Simulation summary

4H-carborundum (P63mc, No. 186), interstitial tantalum (Ta_i), 4H polytype, charge 0, spin 1/2, about C3v symmetry, nucleus: Si with 4 C at 1.86 to 1.88 Å, 4.98 Å from the atom with the most spin, mean of 3 alike | r2SCAN on HSE06 geometries | Voronoi spin population of the atom: 0.004 electrons
c-elemental silicon, interstitial tantalum (Ta_i), charge 0, spin 1/2, about C3v symmetry, nucleus: Si with 4 Si at 2.35 to 2.36 Å, 6.09 Å from the atom with the most spin, mean of 6 alike | DFT-HSE06 (remark: sensitive to the k-mesh) | Voronoi spin population of the atom: 0.005 electrons | s-projected spin magnetization within the atom's PAW sphere: 0.001 electrons | integrated p spin density inside the atomic PAW sphere: 0.001 electrons
baddeleyite-type hafnium dioxide, yttrium-for-hafnium substitution (YHf), charge +1, spin 1, about C1 symmetry, nucleus: Hf with 7 O at 2.04 to 2.22 Å, 2.14 Å from the atom with the most spin | DFT-HSE06 (remark: a lower, rearranged state exists) | Voronoi spin population of the atom: -0.014 electrons | s-projected spin magnetization within the atom's PAW sphere: -0.001 electrons | integrated p spin density inside the atomic PAW sphere: -0.001 electrons | atomic d spin population ρ_d (PAW sphere): -0.014 electrons